Simulation summary

formula  case  theory  remark  result
methyl-capped low-cristobalite SiO₂(101) with 2.4 trimethylsiloxyl groups and 2.4 OH per nm²  etch step (*O)Si(CH3)3 + HF(g) → (*O)SiF(CH3)2 + CH4(g) (HF replacing CH3), 1.63 nm² slab cell  rev-vdW-DF2//r2SCAN+rVV10  r2SCAN+rVV10 missed its lab check on barriers  Ea from the adsorbed state 1.57 eV; transition-state energy vs. reactants at infinite separation 1.22 eV; energy barrier of the back reaction from the adsorbed products 3.06 eV
(100) silicon with a 2×1 dimer reconstruction and every dimer atom singly Cl-terminated  etch step (*Si)2(*SiCl)SiCl + MeOH(g) → (*Si)2(*SiCl)Si(OCH3) + HCl(g) (MeOH replacing Cl), A_cell = 1.18 nm²  rev-vdW-DF2//r2SCAN+rVV10  r2SCAN+rVV10 missed its lab check on barriers  Ea (from the adsorbed state) 0.51 eV; relative TS energy (separated reactants = 0) 0.32 eV; energy barrier for the back reaction from the adsorbed product complex 0.28 eV; overall activation energy (maximum energy rise from any state to any later state, desorption included) 0.51 eV
Si(001) 2x1 (rest of the surface covered with Cl)  reaction CH3* + H* → CH4(g) (recombinative desorption) at the two atoms of one dimer (Ge-CH3 and Ge-H), A_cell = 2.36 nm²  HSE06-D3(BJ)//r2SCAN+rVV10  r2SCAN+rVV10 missed its lab check on barriers  activation energy Ea 2.46 eV; back-reaction barrier from the surface-bound products 1.43 eV
amorphous Si₃N₄ surface bearing 4.3 fluorine atoms and 4.3 NH groups per square nanometer  etch step (*N)SiF3 + H(g) → *N• + SiHF3(g) (H• breaking the last Si-N back bond, from the Si side; once the site has reacted with 2 HF), at a site with one Si that starts bonded to F at 1.57, F at 1.58, F at 1.58 and N at 1.67 Å, whose 1.67 Å bond breaks, 1.16 nm² cell  HSE06-D3(BJ)//r2SCAN+rVV10  this method missed its lab check on barriers; its edge-sharing tetrahedra may be unusually reactive; no saddle was found; one patch of a glass that a learned potential made; one site of one small amorphous model; semilocal DFT tends to lower or remove radicals' barriers; the surface is metastable, as it has a lower form  Ea (from the adsorbed state) 1.33 eV; overall activation energy (maximum energy rise from any state to any later state, desorption included) 1.33 eV